Computed values

SrFe2Se4 in I4/m, +2.4% biaxial strain in the (001) plane, other dimensions held by PBEsol+DMFT => maximum long-time d-shell magnetic moment in the paramagnetic phase 1.189 μ_B, max. d-shell μ_inst 2.126 μ_B, mass enhancement m*/m 2.491
hexagonal Ni8CuAu3 in P-6m2, no. 187 by PBEsol+DMFT => maximum long-time d-shell magnetic moment in the paramagnetic phase 0.472 μ_B, max. d-shell μ_inst 1.038 μ_B, mass enhancement m*/m 2.827
tetragonal HfFePd6 in P4/mmm, no. 123, under biaxial strain of -1.6% in the (001) plane by PBEsol+DMFT => maximum long-time d-shell magnetic moment in the paramagnetic phase 3.004 μ_B, max. d-shell μ_inst 3.106 μ_B
hexagonal Co2Al in P63/mmc, no. 194, keeping the Pd2Al lattice by PBEsol+DMFT => maximum long-time d-shell magnetic moment in the paramagnetic phase 1.342 μ_B, max. d-shell μ_inst 1.770 μ_B, mass enhancement m*/m 3.846
hexagonal VCrPt6 in P-6m2, no. 187 by PBEsol+DMFT => maximum long-time d-shell magnetic moment in the paramagnetic phase 3.514 μ_B, max. d-shell μ_inst 3.767 μ_B
tetragonal Mg4RuCu3 in P4/mmm, no. 123 by PBEsol+DMFT => maximum long-time d-shell magnetic moment in the paramagnetic phase 0.115 μ_B, max. d-shell μ_inst 1.266 μ_B, mass enhancement m*/m 1.089
monoclinic Mo2As3 in C2/m, no. 12, +1% strain applied along the [001] axis by PBEsol+DMFT => maximum long-time d-shell magnetic moment in the paramagnetic phase 0.099 μ_B, max. d-shell μ_inst 1.757 μ_B, mass enhancement m*/m 1.101
monoclinic TiZn2Al5 in C2/m, no. 12 by PBEsol+DMFT => maximum long-time d-shell magnetic moment in the paramagnetic phase 0.132 μ_B, max. d-shell μ_inst 1.673 μ_B, mass enhancement m*/m 1.067
tetragonal NbAg4 in I4/m, no. 87 by PBEsol+DMFT => maximum long-time d-shell magnetic moment in the paramagnetic phase 0.884 μ_B, max. d-shell μ_inst 2.035 μ_B, mass enhancement m*/m 1.545
Nb2C in P-3m1 by PBEsol+DMFT => maximum long-time d-shell magnetic moment in the paramagnetic phase 0.077 μ_B, max. d-shell μ_inst 1.682 μ_B, mass enhancement m*/m 1.077
hexagonal Mn3Ga in P63/mmc, no. 194, under an applied pressure of 6 GPa by PBEsol+DMFT (remark: not the ground state) => maximum long-time d-shell magnetic moment in the paramagnetic phase 1.331 μ_B, max. d-shell μ_inst 2.333 μ_B, mass enhancement m*/m 2.986
rhombohedral NbS2 in R-3m, no. 166, under biaxial strain of +2.4% in the (0001) plane by PBEsol+DMFT => maximum long-time d-shell magnetic moment in the paramagnetic phase 0.191 μ_B, max. d-shell μ_inst 1.677 μ_B, mass enhancement m*/m 1.143
monoclinic CoSbSe4 in C2/m, no. 12 by PBEsol+DMFT => maximum long-time d-shell magnetic moment in the paramagnetic phase 0.082 μ_B, max. d-shell μ_inst 1.383 μ_B, mass enhancement m*/m 1.124
trigonal Ti3SbO2 in P-3m1, no. 164, under an applied pressure of 12 GPa by PBEsol+DMFT => maximum long-time d-shell magnetic moment in the paramagnetic phase 0.258 μ_B, max. d-shell μ_inst 1.614 μ_B, mass enhancement m*/m 1.326
CsNiS2 in Immm by PBEsol+DMFT => maximum long-time d-shell magnetic moment in the paramagnetic phase 0.086 μ_B, max. d-shell μ_inst 1.136 μ_B, mass enhancement m*/m 1.170
hexagonal V4ZnC2As in P-6m2, no. 187, +0.75% strain applied along the [11-20] axis by PBEsol+DMFT => maximum long-time d-shell magnetic moment in the paramagnetic phase 0.140 μ_B, max. d-shell μ_inst 1.815 μ_B, mass enhancement m*/m 1.220
Zn2SbTi3O8 in R-3m by PBEsol+DMFT => maximum long-time d-shell magnetic moment in the paramagnetic phase 0.330 μ_B, max. d-shell μ_inst 1.341 μ_B, mass enhancement m*/m 1.595
TaNbVN3 in P3m1, +1% biaxial strain in the (0001) plane by PBEsol+DMFT => maximum long-time d-shell magnetic moment in the paramagnetic phase 0.048 μ_B, max. d-shell μ_inst 1.691 μ_B, mass enhancement m*/m 1.141
orthorhombic ordered Zr0.5Ti0.5MnCo in Imm2, no. 44 by PBEsol+DMFT => maximum long-time d-shell magnetic moment in the paramagnetic phase 0.745 μ_B, max. d-shell μ_inst 2.149 μ_B, mass enhancement m*/m 1.648
WMn2Ge in P4/mmm, +2.25% biaxial strain in the (001) plane by PBEsol+DMFT => maximum long-time d-shell magnetic moment in the paramagnetic phase 0.483 μ_B, max. d-shell μ_inst 2.003 μ_B, mass enhancement m*/m 1.502
Ba3SrRh2O9 in P-3m1, at 6 GPa by PBEsol+DMFT => maximum long-time d-shell magnetic moment in the paramagnetic phase 1.108 μ_B, max. d-shell μ_inst 1.765 μ_B
quaternary Heusler MnFeCoGa in F-43m, no. 216, under biaxial strain of -0.75% in the (001) plane by PBEsol+DMFT => maximum long-time d-shell magnetic moment in the paramagnetic phase 3.126 μ_B, max. d-shell μ_inst 3.384 μ_B
orthorhombic Hf4TiPt3 in Cmmm, no. 65 by PBEsol+DMFT => maximum long-time d-shell magnetic moment in the paramagnetic phase 0.880 μ_B, max. d-shell μ_inst 1.816 μ_B, mass enhancement m*/m 1.340
monoclinic FeCo3Pt in P21/m, no. 11, under biaxial strain of -0.75% in the (001) plane by PBEsol+DMFT => maximum long-time d-shell magnetic moment in the paramagnetic phase 2.079 μ_B, max. d-shell μ_inst 2.527 μ_B